Computed values

Q: What does HSE06 at r²SCAN's lattice give for Se on Si's site next to interstitial Cl in diamond cubic Si [Fd-3m] (charge +1, Cs symmetry, local vibrational mode: the only one, mainly a stretch of Si-Cl)?
A: The harmonic frequency calculated in the 64-atom host supercell with one k-point is 566 cm-1.

Task: estimate the r²SCAN+rVV10 result for the band of the antisymmetric C-H stretch of CH3 bonded to Si (16 modes per cell) on α-cristobalite SiO2(101) with 4.9 Si-CH3 per nm² (in-plane cell area of 1.6 nm²) (remark: such values missed their lab check in r2SCAN+rVV10).
Answer: ω_harm (intensity-weighted mean) 3115 cm-1, ν_anh (Morse estimate) 2989 cm-1 and vibrational wavenumber in the harmonic approximation with hydrogen exchanged for deuterium 2303 cm-1